We ran GGA-PBEsol on Sc4Al3N7 [R-3m] (R-3m order with 43% unlike pairs) and found that its ΔE relative to the R-3m ordered structure (29% unlike pairs) is -0.941 meV/atom.